In the lab, unstrained NaNO2 (Imm2) shows a static permittivity of 8 (298 K, at 1 kHz). NaNO2 (Imm2) ([010] axis strained uniaxially by +2%) was studied in DFT (PBE), where its static permittivity equals 5.7.